We ran DFT-r2SCAN on P on Si's site next to interstitial O in 4H-SiC (P63mc) (4H polytype, charge -1, Cs symmetry, local vibrational mode: the 4th highest of 5, mostly of atoms other than the defect's O and P, in a phonon gap) and found that its kinetic energy fraction of the mode localized on a C neighbor at 1.91 Å from the defect P is 0.03.